Calculated properties

| Crystal | Space group | Case | Theory | Remark | Result | observed |
|---|---|---|---|---|---|---|
| YSiO | R-3m | - | GGA-PBEsol | without LO-TO splitting | top zone-centre optical mode 445 cm^-1 | - |
| WCo3 | - | (100)-cut slab, ~8 Å thick ({0001} of the parent hexagonal lattice), outermost Co replaced by Cu | HISS | - | electron work function 5.00 eV | - |
| NaCl-type indium monotelluride | - | tin-on-indium substitution, 1-in-16 replacement | GGA-PBEsol | - | DOS near E_F (about ±0.4 eV) 0.433 states/eV per atom | - |
| Pd3Al | Pm-3m | - | MACE-MPA-0 (machine-learned potential) | - | atomic volume 15.0 A^3/atom | - |
| V4CrMo4 | C2/m | - | vdW-DF2 | - | atomic volume 15.1 A^3/atom | - |
| KMnCl3 (potassium manganese chloride) | P4/mbm | - | GGA-PBEsol | not the ground state | atomic volume 23.9 A^3/atom | - |
| Ir4Pt2Al3Co3 | I4/mmm | - | PET-OMat-S (machine-learned potential) | - | G_VRH 94.38 GPa; modulus of elasticity (Hill average) 246.7 GPa; highest zone-center phonon frequency of the computed cell 333.5 cm^-1; energy of mixing ΔE_mix (reference states: Ir2PtAl3 and Ir2PtCo3, both in space group P4/mmm) 43.13 meV atom⁻¹; Poisson's ratio (Hill) 0.307; polycrystalline longitudinal sound velocity 4.834 km s⁻¹ | - |
| In5NP3As | Cm | (010) facet, 8.1 Å slab | r²SCAN | - | mean NN distance 2.379 Å; extent of the slab's atomic coordinates along the surface normal 7.048 Å; closest atom–atom distance 2.079 Å | - |
| Cu2CdSnSSe3 | Cm | arsenic-on-selenium substitution (site 2 of 2), 1-in-12 replacement | SG4 | doubtful: it includes the strain energy of another functional's geometry | substitutional energy 1.12 eV | - |
| IrAsTe | P21/c | (110) facet, 13.1 Å slab | GGA-PBEsol | - | γ_surf 1.56 J/m2 | - |
| Ni3Fe | P4/mmm | lithium-on-nickel substitution (next to 12 Ni), 1-in-24 replacement | GGA-PBEsol | - | substitutional energy 0.05 eV | - |
| Ti2TaNbC4 | R-3m | neutral Ti vacancy, 32-atom cell, from the pure elements | GGA-PBEsol | - | energy of formation 7.08 eV | - |
| corundum-type gallium oxide | - | (0001) facet, 4.5 Å slab | HSE06@PBE | - | E_vac − E_CBM 3.32 eV | Ga2O3 (C2/m): electron affinity 4 eV (approximate) |
| SnTiO3 | P21/m | (010) surface, 7.5 Å film | r²SCAN+rVV10 | - | E_vac − E_CBM 3.27 eV | - |
| Y3AuZn2 | P-3m1 | silver-on-gold substitution, 1-in-6 replacement | r²SCAN | - | substitutional energy 1.20 eV | - |
| CaTcF6 | Fm-3m | neutral calcium vacancy defect, 32-site supercell, all Δμ = 0 relative to the elemental phases | mBEEF | doubtful: it includes the strain energy of another functional's geometry | energy of formation 7.61 eV | - |
| V2IrC | - | (11-20)-cut slab, ca. 7 Å thick, in the ordered crystal's own setting, outermost Ir sites occupied by Cu | GGA-PBEsol | - | electron work function 3.97 eV | - |
| Hf3ZrN2 | P-3m1 | - | BEEF-vdW | - | DOS near E_F (about ±0.4 eV) 0.666 states/eV per atom | - |
| HfMnIrRh | F-43m | neutral manganese on the rhodium site, 32-site supercell, all Δμ = 0 relative to the elemental phases | r²SCAN | - | energy of formation 1.71 eV | - |
| WC-type zirconium monotelluride | - | - | HSE | - | DOS near E_F (about ±0.4 eV) 0.144 states/eV per atom | - |
| Ag3Al | C2/c | neutral silver vacancy defect (next to 9 Ag and 3 Al), supercell of 32 atoms | HSE | - | DOS near E_F (about ±0.4 eV) 0.260 states/eV per atom | - |
| KCd4As3 | R-3m | neutral potassium vacancy defect, 32-site supercell, all Δμ = 0 relative to the elemental phases | GGA-PBEsol | - | energy of formation 2.16 eV | - |
| YSc5N6 | P4/mmm | neutral Y-on-Sc antisite (site 3 of 3), 48-atom cell, from the pure elements | HSE | - | energy of formation 0.91 eV | - |
| Rb2OsO4 | I-42m | (101) surface, 5.1 Å film | sX-LDA | - | computed E_g (direct) 2.192 eV | - |